Task: estimate the r2SCAN on r2SCAN+rVV10 geometries result for a surface O atom (bonded to H and 2 Hf; 0.1 Å below the adsorbate-free surface's top heavy atom) beside reacted hexafluoroacetylacetone (enol) (split into C5HF6O2 (on Hf) and H (on O)) on fluorinated (001)-oriented m-HfO<sub>2</sub> slab with 7.6 bridge-bonded F atoms per nm² (θ = 0.95 nm⁻²) (remark: one of several forms of this termination; the surface is metastable, as it has a lower form; other products may be lower).
Answer: ground-state QTAIM charge of O -1.28 e and q<sub>Bader</sub>(O) with the core hole (hole charge included) -0.79 e

Q: What does r2SCAN+rVV10 give for the reaction Y* + 3 F* + Hacac(g) → YF2(acac)(g) + HF(g) at the added Y atom (originally bonded to 6 F) on YF<sub>3</sub> (010) with one YF<sub>3</sub> unit added (A = 1.66 nm² per surface cell) (remark: this method missed its lab check on which materials etch)?
A: The ΔE<sub>rxn</sub> per atom removed (overall reaction) is 2.67 eV.

Q: What does DFT-HSE06 give for a Gd<sub>Sc</sub> center in ordered Sc<sub>0.125</sub>Al<sub>0.875</sub>N (Cm, no. 8) (ordered alloy)?
A: The ZPL energy for electron capture by the +1 charge state is 4.76 eV, the relaxation energy for electron capture in charge state +1 is 0.78 eV, the mean phonon energy ħω for electron capture at q = +1 is 71 meV, the lower limit on the Huang–Rhys factor for electron capture by a center of charge +1 is 11.0, the classical barrier for electron capture by multiphonon emission at a center of charge +1 is 5.13 eV and the vertical emission energy for radiative electron capture by the +1 state is 3.99 eV.

Task: estimate the transition-state theory on r2SCAN+rVV10 result for the reaction O-VO(OiPr)2* + H2O → O-V(OH)2(OiPr)2* (addition across a double bond; following O-H* + VO(OiPr)3 → O-VO(OiPr)2* + iPrOH; the grafted V is bonded to one O of the surface) on α-cristobalite SiO2(101) with 4.9 single silanols per nm² (1.63 nm² cell) (remark: not checked against measurements; a higher saddle may lie on the way).
Answer: lg(r/s⁻¹) per free surface site, gas → TS, 1 Torr, 100 °C -1.8, lg(r/s⁻¹) per free surface site, gas → TS, 1 Torr, 200 °C -1.3, lg(r/s⁻¹) per free surface site, gas → TS, 1 Torr, 300 °C -0.9, lg(r/s⁻¹) per free surface site, gas → TS, 1 Torr, 400 °C -0.6, log₁₀ of the first-order rate constant for reaction from the adsorbed state, in s⁻¹, at 100 °C 0.0 and log₁₀ of the first-order rate constant for reaction from the adsorbed state, in s⁻¹, at 200 °C 2.4